r2SCAN run on Ta₂AlC in P6₃/mmc, hexagonal, B interstitial defect (Bᵢ), most stable site, B takes a site of C and pushes that atom out, B next to 6 Ta, host C displaced off the lattice sites finished: net Bader charge of boron = -1.62 e, Bader atomic volume of boron = 11.0 Å³
LAK on r2SCAN geometries run on amorphous indium gallium zinc oxide with an atomic ratio of In:Ga:Zn = 3:2:1, Ga atom (bonded to 4 O at 1.82 to 1.88 Å), defect-free, quenched sample 6 (remark: such values missed their lab check; a learned potential made the glass; the sign means little, as η is near 1) finished: gallium-71 quadrupolar coupling C_Q = 15.0 MHz
rev-vdW-DF2 run on reaction Al(acac)(CH3)* → Al(acac)* + CH3* on Al/Ru-terminated RuAl(110), acac: acetylacetonate (remark: this method puts whole depositions too far uphill) finished: ΔrE for separately adsorbed species = 0.44 eV
TASK on r2SCAN+rVV10 geometries run on 2H-WSe2 (P63/mmc) with Cl on 2.08% of the Se sites (6.7×10²⁰ cm⁻³), bulk layered crystal, periodic array of neutral dopants, at the undoped r2SCAN+rVV10 lattice, no spin-orbit coupling (remark: not checked against measurements) finished: magnetic moment per impurity atom = 0.36 μB, on-site magnetic moment of chlorine = 0.01 μB, magnetic moment on the nearest neighbors of Cl = 0.27 μB